DFT results

Compound; Space group; System; Method; Remark; Lattice thermal conductivity at 300 K (1e17 defects/cm³) [W/(m K)]; Lattice thermal conductivity at 300 K (1e18 defects/cm³) [W/(m K)]; Lattice thermal conductivity at 300 K (1e19 defects/cm³) [W/(m K)]; Lattice thermal conductivity at 300 K (1e20 defects/cm³) [W/(m K)]
3C-carborundum; No. 216; Na-on-Si substitution (Na(Si)), charge-neutral, N↑ − N↓ = 3; r²SCAN + T-matrix and Boltzmann transport; "this method missed its lab check; leaves out scattering by the defect's spin or reorientation; may not be converged in the phonon mesh; the change in the bonds probably reaches beyond the atoms calculated"; 503; 484; 396; 223